Simulation summary

formula	space group	method	result
YRhAl	Pnma, No. 62	r2SCAN meta-GGA	Y 4d partial density of states at the Fermi level per eV per Y atom 0.64; Rh 4d partial density of states at the Fermi level per eV per Rh atom 0.35; Al 3p partial density of states at the Fermi level per eV per Al atom 0.48
NbCoRu2	P4/mmm, No. 123	r2SCAN meta-GGA	Nb 4d partial density of states at the Fermi level per eV per Nb atom 0.42; Co 3d partial density of states at the Fermi level per eV per Co atom 0.90; Ru 4d partial density of states at the Fermi level per eV per Ru atom 0.93
Pd3Al7	Im-3m, No. 229	r2SCAN meta-GGA	Pd 4d partial density of states at the Fermi level per eV per Pd atom 0.089; Al 3p partial density of states at the Fermi level per eV per Al atom 0.21
MgPt6Zn8	R-3, No. 148	r2SCAN meta-GGA	Pt 5d partial density of states at the Fermi level per eV per Pt atom 0.23; Zn 3d partial density of states at the Fermi level per eV per Zn atom 0.011